r²SCAN+U predicts that cubic CrCaF6 [No. 225] has an electron effective mass of 8.80 m_e. r²SCAN+U+rVV10 gives NaFeCl3 [P21/m] an electron effective mass of 16.00 m_e. r²SCAN+rVV10 predicts that rhombohedral SnBeNa2Cl6 [No. 146] has an electron effective mass of 1.80 m_e. r²SCAN+rVV10 gives TlScGeCl6 [P312] an electron effective mass of 9.40 m_e. r²SCAN+U predicts that Tm3U2O10 [C2/m] has an electron effective mass of 2.60 m_e. r²SCAN+U gives monoclinic WCo2Sr3O9 [No. 12] an electron effective mass of 2.80 m_e. r²SCAN+U+rVV10 predicts that Tl2MnUCl8 [P2/m] has an electron effective mass of 12.00 m_e. r²SCAN+U gives triclinic Mn5SO12H8 [No. 2] an electron effective mass of 0.48 m_e. r²SCAN predicts that trigonal TlNbAs2O8 [No. 164] has an electron effective mass of 1.10 m_e. r²SCAN+rVV10 predicts that CH5O3P [P21/c] has an electron effective mass of 0.55 m_e. r²SCAN predicts that tetragonal NpPS4 [No. 142] has an electron effective mass of 7.50 m_e. r²SCAN predicts that HgZnS2 [Cm] has an electron effective mass of 0.13 m_e.